Computed values

a single tantalum atom on the (110) face of vanadium was studied in DFT (PBEsol), where its distance to the nearest V atom (at its lowest site) equals 2.36 Å, its height above the clean surface's outermost atom (at its lowest site) equals 1.70 Å, its Bader charge (at its lowest site) equals -0.22 e and its magnitude of its Hirshfeld spin moment (at its lowest site) equals 0.00 μB.